According to r2SCAN, zirconium titanate(100) [Pmma, No. 51] (t_film = 7.8 Å) has an electron affinity of 4.14 eV.
At the r2SCAN level, B2TaNbO8 [I-4m2, No. 119] shows a hole mass (harmonic mean over directions) of 1.874 m_e.
At the PBE+D3(BJ) level, Ga2TeSe [P63mc, No. 186] shows a mean electron mass of 0.09 electron masses.
According to PBEsol, PtCoAl(100) [I4mm, No. 107] (t_film = 4.1 Å) has a net moment of 0.63 μB per atom.
According to SevenNet-0 (machine-learned potential), Bi3SbSn4O14 [R-3m, No. 166] (remark: doubtful: the cell and its end members may not have kept one structure) has an energy of mixing from Bi2Sn2O7 and Sb2Sn2O7 in the Fd-3m structure of -4.153 meV/atom.
According to r2SCAN, SrCu2N2 [P2/m, No. 10] has an energy of formation of 0.14 eV per atom.
According to r2SCAN, a neutral Si vacancy in LaScSi2O7 [C2] (33-atom cell) has a net spin moment of the cell of 2 μB and a largest spin moment on one atom of 0.872 μB.
According to r2SCAN+rVV10, Fe3CoPdNi [Amm2] has a net moment of 1.83 μB per atom.
At the PBE level, LiZrPt6 [P4/mmm, No. 123] shows a volume of 15.6 Å³ per atom.
At the LDA level, KNi2Se2 [I4/mmm, No. 139] shows a density of states within about 0.4 eV of the Fermi level of 1.132 states/eV per atom.
At the PBEsol level, Ti2VC2N [I4mm, No. 107] shows a volume of 9.3 Å³ per atom.
According to HSE06, a (111)-oriented surface of diamond (carbon) (slab thickness 8.2 Å, H-passivated) has a calculated band gap of 3.52 eV. In experiments on bulk C (diamond, Fd-3m), the band gap is 5.5 eV (300 K).
According to EAM (force field), FeCo4(110) [I4/mmm, No. 139] (t_film = 7.1 Å) has a surface energy of 2.00 J/m².
At the PBEsol level, CuTiO2(11-20) [R-3m, No. 166] (t_film = 7.3 Å) shows a mean distance to the nearest neighbour of 1.881 Å, a distance between the film's outermost nuclei of 5.735 Å and a shortest distance between two atoms of 1.817 Å.
According to LDA, ScGaO3(001) [Pnma, No. 62] (t_film = 7.5 Å) (remark: doubtful: it includes the strain energy of another functional's geometry) has a surface energy of 1.78 J/m².
At the PW91 level, the neutral Va_{Pt} defect in PtPdSi [F-43m, No. 216] (periodic cell with 24 atoms) shows a density of states within about 0.4 eV of the Fermi level of 0.421 states/eV per atom.
At the SCAN level, the Cl_{S} defect in Li3NbS4 [P-43m, No. 215] (site fraction 1/16) shows a net spin moment of the cell of 1 μB and a largest spin moment on one atom of 0.648 μB.
According to r2SCAN+rVV10, molybdenum mononitride(10-10) [P63/mmc, No. 194] (t_film = 4.9 Å) (remark: doubtful: it includes the strain energy of another functional's geometry) has a surface energy of 2.40 J/m².
At the r2SCAN+SOC level, WMoTe4 [Pmn21, No. 31] shows a density of states within about 0.4 eV of the Fermi level of 0.283 states/eV per atom.
At the LDA level, the (001) surface of CrB [Cmcm] (8.7 Å film) (remark: doubtful) shows a work function of 4.95 eV. Experimentally, CrB (Cmcm) has a work function of 3.03 eV (298 K).
According to PBE, GeSiO4 [I41md, No. 109] has a volume of 8.9 Å³ per atom.
At the PBE level, GaAlSb2(11-20) [R3m, No. 160] (t_film = 10.9 Å) shows an electron affinity of 3.98 eV.
At the PBEsol level, a neutral vanadium-on-titanium antisite defect in TiVO4 [Cmmm, No. 65] (pure-element reservoirs, 24-atom supercell) shows a defect formation energy of 1.86 eV.
At the r2SCAN level, In2GaAs2Sb(010) [Imm2, No. 44] (t_film = 12.9 Å) shows a mean distance to the nearest neighbour of 2.557 Å, a distance between the film's outermost nuclei of 11.09 Å and a shortest distance between two atoms of 2.466 Å.